ordered Hf$_{0.5}$Zr$_{0.25}$Ti$_{0.25}$O$_2$ (space group No. 65) (+2.4% equibiaxial strain in (010), other strain components zero) was studied in PET-OMat-S (machine-learned potential), where its strain energy E$_s$ equals 23.31 meV/atom and its average in-plane stress (tensile positive) equals 11.98 GPa.

CoNi7Al8 (space group Pmmm) (-1% biaxial strain in the (001) plane) was studied in MACE-MPA-0 (machine-learned potential), where its strain energy E$_s$ equals 1.253 meV/atom and its average in-plane stress (tensile positive) equals -1.627 GPa.

ordered ZnS$_{0.5}$Se$_{0.25}$Te$_{0.25}$ (space group No. 156) (uniaxial strain ε = +1.5% along [0001]) was studied in PET-OMat-S (machine-learned potential), where its strain energy E$_s$ equals 1.530 meV/atom and its σ$_{uniaxial}$ (tensile > 0) equals 1.421 GPa.

Within PET-MAD-S 1.6 (machine-learned potential), Sn$_2$GeTe$_3$ (space group No. 164) (+2% equibiaxial strain in (11-20), other strain components zero) is found to have a strain energy E$_s$ of 6.978 meV/atom and an average in-plane stress (tensile positive) of 1.761 GPa.

Sn3Si (space group P3m1) (-0.75% uniaxial strain along [0001]) was studied in PET-OMat-S (machine-learned potential), where its strain energy E$_s$ equals 0.447 meV/atom and its σ$_{uniaxial}$ (tensile > 0) equals -0.604 GPa.

Within SevenNet-0 (machine-learned potential), ordered W$_{0.2}$Mo$_{0.8}$As$_{0.6}$P$_{0.4}$ (space group No. 8) (+2% (010) biaxial strain) is found to have a strain energy E$_s$ of 6.542 meV/atom and an average in-plane stress (tensile positive) of 3.398 GPa.

Within GGA-PBE, CSi$_2$ (space group No. 12) (-2.4% equibiaxial strain in (100), other strain components zero) (remark: doubtful) is found to have a strain energy E$_s$ of 15.96 meV/atom.

Within PET-OMat-S (machine-learned potential), CdZn$_2$S$_3$ (space group No. 119) (-2% (001) biaxial strain) is found to have a strain energy E$_s$ of 4.221 meV/atom and an average in-plane stress (tensile positive) of -1.554 GPa.

Within MACE-MPA-0+D3(BJ) (machine-learned potential), AuCuIn2O4 (space group C2/m) (-0.8% uniaxial strain along [100]) is found to have a strain energy E$_s$ of 0.468 meV/atom and a σ$_{uniaxial}$ (tensile > 0) of -1.264 GPa.

HfGe$_2$SiO$_8$ (space group No. 65) (under uniaxial strain of +3.6% in the [010] direction, other dimensions fixed) was studied in GGA-PBEsol (remark: doubtful), where its strain energy E$_s$ equals 17.33 meV/atom.

A-type Y$_2$O$_3$ (+3% equibiaxial strain in (11-20), other strain components zero) was studied in GGA-PBEsol, where its strain energy E$_s$ equals 21.67 meV/atom and its average in-plane stress (tensile positive) equals 8.470 GPa.

ordered Sc$_{0.6}$In$_{0.4}$N (space group No. 12) (uniaxial strain ε = +0.5% along [001]) was studied in MACE-MPA-0 (machine-learned potential), where its strain energy E$_s$ equals 0.267 meV/atom and its σ$_{uniaxial}$ (tensile > 0) equals 1.413 GPa.

Within MACE-MPA-0 (machine-learned potential), TiSiC$_2$ (space group No. 156) (uniaxial strain ε = -1.6% along [1-100]) is found to have a strain energy E$_s$ of 2.095 meV/atom and a σ$_{uniaxial}$ (tensile > 0) of -3.448 GPa.

Within PET-OMat-S (machine-learned potential), a nanosheet of ordered GaSe$_{0.5}$S$_{0.5}$ (in-plane ε$_{xx}$ = ε$_{yy}$ = +1%) is found to have a strain energy E$_s$ of 1.674 meV/atom and a mean normal membrane stress (tension positive) of 0.873 N/m.

Within MACE-MPA-0 (machine-learned potential), Nb$_2$TiVO$_8$ (space group No. 8) (-0.8% (001) biaxial strain) is found to have a strain energy E$_s$ of 1.350 meV/atom and an average in-plane stress (tensile positive) of -2.024 GPa.

Zr4Co7Ge6 (space group Im-3m) (+3.6% biaxial strain in the (111) plane) was studied in SevenNet-0 (machine-learned potential), where its strain energy E$_s$ equals 24.83 meV/atom and its average in-plane stress (tensile positive) equals 7.180 GPa.

NaLuS$_2$ (space group No. 166) (uniaxial strain ε = +3% along [1-100]) was studied in GGA-PBE, where its strain energy E$_s$ equals 6.270 meV/atom and its σ$_{uniaxial}$ (tensile > 0) equals 2.962 GPa.

Within PET-OMat-S (machine-learned potential), ordered Cs$_{0.75}$Rb$_{0.25}$Cl (space group No. 65) (uniaxial strain ε = +2% along [010]) is found to have a strain energy E$_s$ of 1.403 meV/atom and a σ$_{uniaxial}$ (tensile > 0) of 0.624 GPa.

Within MACE-MPA-0 (machine-learned potential), In$_3$Te$_2$S (space group No. 164) (+1.5% (0001) biaxial strain) is found to have a strain energy E$_s$ of 2.308 meV/atom and an average in-plane stress (tensile positive) of 0.869 GPa.

Within PET-OMAD-S (machine-learned potential), n = 2 Ruddlesden–Popper Sr$_3$Ti$_2$O$_7$ (-1% (001) biaxial strain) is found to have a strain energy E$_s$ of 2.417 meV/atom and an average in-plane stress (tensile positive) of -3.113 GPa.

CrFe2 (space group Fmmm) (+1% biaxial strain in the (001) plane) was studied in MEAM (force field), where its strain energy E$_s$ equals 2.521 meV/atom and its average in-plane stress (tensile positive) equals 3.350 GPa.

Within MACE-MPA-0 (machine-learned potential), Li$_2$PbSn (space group No. 123) (under uniaxial strain of +3% in the [110] direction, other dimensions fixed) is found to have a strain energy E$_s$ of 2.529 meV/atom and a σ$_{uniaxial}$ (tensile > 0) of 1.183 GPa.

Within PET-OMat-S+D3(BJ) (machine-learned potential), Y3InN4 (space group R-3m) (+2.4% biaxial strain in the (0001) plane, other dimensions held) is found to have a strain energy E$_s$ of 19.56 meV/atom and an average in-plane stress (tensile positive) of 8.868 GPa.

TiO2(B) (space group C2/m) (+2.4% uniaxial strain along [010]) was studied in GFN1-xTB (tight binding), where its strain energy E$_s$ equals 3.036 meV/atom and its σ$_{uniaxial}$ (tensile > 0) equals 3.751 GPa.

Within GGA-PBE, a sheet of HfTiS2Se2 (+1.5% biaxial strain in its plane) is found to have a strain energy E$_s$ of 3.802 meV/atom and a mean normal membrane stress (tension positive) of 1.206 N/m.

Within MACE-MPA-0 (machine-learned potential), NaBiTe2 (space group I41/amd) (+6.75% shear strain between [110] and [001]) (remark: doubtful: the cells may differ in a second way, such as a distortion that only some of them made, so their differences needn't come from the stated change) is found to have a strain energy E$_s$ of -1.441 meV/atom and a shear stress of 0.521 GPa.

Within GGA-PBE, Ruddlesden-Popper Sr$_2$HfO$_4$ (space group No. 139) (+1.6% equibiaxial strain in (100), other strain components zero) is found to have a strain energy E$_s$ of 6.896 meV/atom and an average in-plane stress (tensile positive) of 4.537 GPa.

Within GGA-PBE, KNbO3 (space group Amm2) (+2% uniaxial strain along [100], other dimensions held) is found to have a strain energy E$_s$ of 4.853 meV/atom and a σ$_{uniaxial}$ (tensile > 0) of 6.003 GPa.

Within GGA-PBE, ordered CdS$_{0.2}$Se$_{0.4}$Te$_{0.4}$ (space group No. 160) (-4.5% (0001) biaxial strain) is found to have a strain energy E$_s$ of 31.91 meV/atom and an average in-plane stress (tensile positive) of -3.542 GPa.

ordered Hf$_{0.5}$Ti$_{0.5}$S$_2$ (space group No. 164) (-1% (0001) biaxial strain) was studied in optB88-vdW, where its strain energy E$_s$ equals 2.445 meV/atom and its average in-plane stress (tensile positive) equals -1.742 GPa.

ordered In$_{0.25}$Ga$_{0.75}$P$_{0.25}$As$_{0.75}$ (space group No. 6) (uniaxial strain ε = -0.75% along [010]) was studied in GGA-PBEsol, where its strain energy E$_s$ equals 0.463 meV/atom and its σ$_{uniaxial}$ (tensile > 0) equals -0.785 GPa.

Within PET-OMat-S+D3(BJ) (machine-learned potential), MgSiN2 (space group R3m) (+1.5% biaxial strain in the (0001) plane) is found to have a strain energy E$_s$ of 5.808 meV/atom and an average in-plane stress (tensile positive) of 5.585 GPa.